Computed values

At the r²SCAN level, Cu2AsTe (P-6m2) shows a formation energy from the elements of 0.07 eV per atom.
According to MACE-MPA-0 (machine-learned potential), Mg3SrO4 (Cmmm) has a formation energy from the elements of -2.63 eV per atom.
According to r²SCAN, Mo3C2 (C2/m) has a formation energy from the elements of -0.08 eV per atom. Measurements on Mo3C2 (phase not stated) find a formation enthalpy of -64 kJ/mol.
At the AM05 level, HfZrCoNi (Amm2) (remark: doubtful: it includes the strain energy of another functional's geometry) shows a formation energy from the elements of -0.44 eV per atom.
According to r2SCAN+D3(BJ), CuZnVO4 (Cmcm) has a formation energy from the elements of -1.84 eV per atom.
According to RPA@r2SCAN, CoAl2Si (P63/mmc) has a formation energy from the elements of -0.19 eV per atom.
According to OFR2, RuNiP (P-62m) (remark: doubtful: it includes the strain energy of another functional's geometry) has a formation energy from the elements of -0.46 eV per atom.
According to PBEsol, Na2GeBr4 (Cmmm) has a formation energy from the elements of -1.26 eV per atom.
According to rVV10, Nb3W3Mo3Mn2Fe (Imm2) (remark: doubtful: it includes the strain energy of another functional's geometry) has a formation energy from the elements of -0.01 eV per atom.
According to r²SCAN, AgLaPt (P4/nmm) has a formation energy from the elements of -0.86 eV per atom.
According to PBEsol, ZnSiAsP (I212121) has a formation energy from the elements of -0.24 eV per atom.
According to AM05, Ba2SrGa2 (P-3m1) has a formation energy from the elements of -0.24 eV per atom.